hexagonal Sc₃IrGa₃Ge₂ (space group P6̄2m, No. 189); r2SCAN; N(EF) with SOC 0.25 per eV per atom
monoclinic Na₂RuH₂F₈ (space group C2/m, No. 12); r2SCAN; average volume of sodium atoms by Bader partitioning 8.1 Å3; average volume of ruthenium atoms by Bader partitioning 10.6 Å3; average volume of hydrogen atoms by Bader partitioning 0.9 Å3; average volume of fluorine atoms by Bader partitioning 14.8 Å3
Rb3MnH5 (space group I4/mcm); r2SCAN; electric field gradient (EFG) Vzz at manganese nuclei -1.70 ×10²¹ V/m²; electric field gradient asymmetry η at the manganese nucleus 0.00; magnitude of the Mn quadrupole coupling constant 13.6 MHz; highest Mn NQR frequency 4.08 MHz
Cu2Mn3Sn(PO4)6 (space group P1); r2SCAN+U; C44 59.5 GPa; C55 51.3 GPa; C66 45.3 GPa; C14 -7.9 GPa; C15 0.4 GPa; C16 13.8 GPa
Ag3AsSe4 (space group Pmn21); r2SCAN+rVV10; energy above the hull (EAH) 39 meV atom⁻¹; atomisation energy per atom 3.01 eV/atom; mass density 6.03 g/cm³
KGeSb (space group R3m); r2SCAN+rVV10; n-type DOS effective mass 1.1 m_e; NC (300 K) 2.8e+19 cm⁻³; energy distance from the lowest conduction band to the next 1.24 eV; mh 0.34 m_e; mdh* 0.99 m_e; effective density of states at the valence band edge at 300 K 2.5e+19 cm⁻³
cubic K₂HfBr₆ (space group Fm3̄m, No. 225); r2SCAN+rVV10; formation energy from the elements -1.8 eV/atom
Y5GeAs4 (space group I4/m); r2SCAN; lightness (L*) 63; CIELAB a* 2; b* 0.00; chroma C* 2